Simulation summary

| Formula | Symmetry | Case | Method | Result |
|---|---|---|---|---|
| RbAuSe | Cmcm, No. 63 | - | r2SCAN+rVV10 | density 6.37 g/cc; energy above the lowest-energy combination of other phases -47 meV/atom; atomization energy per atom 3.24 eV/atom |
| Sc₂RuB₆ | Cmmm, No. 65 | - | DFT (PBE) | density 4.92 g/cc; energy above the lowest-energy combination of other phases 4 meV/atom; atomization energy per atom 6.58 eV/atom; N(E_F) 0.12 per eV per atom |
| Rb₄Sn₃Br₁₂ | R3̄, No. 148 | - | r2SCAN+rVV10 | density 4.03 g/cc; energy above the lowest-energy combination of other phases 45 meV/atom; atomization energy per atom 2.98 eV/atom |
| InHf₂NbO₈ | P1, No. 1 | - | DFT (r2SCAN) | density 8.33 g/cc; energy above the lowest-energy combination of other phases 43 meV/atom; atomization energy per atom 6.80 eV/atom |
| NbCl₂F₂ | Immm, No. 71 | - | r2SCAN+rVV10 | density 3.54 g/cc; energy above the lowest-energy combination of other phases -8 meV/atom; atomization energy per atom 4.70 eV/atom |
| TiO(OH) | Pmn21 | - | r2SCAN+U | density 3.79 g/cc |
| Fe2(AsO4)(PO4) | C2 | - | r2SCAN+U | density 2.79 g/cc |
| Mo₂CH | P6₃/mmc, No. 194 | no spin | DFT (r2SCAN) | density 8.78 g/cc; atomization energy per atom 5.24 eV/atom; N(E_F) 0.57 per eV per atom |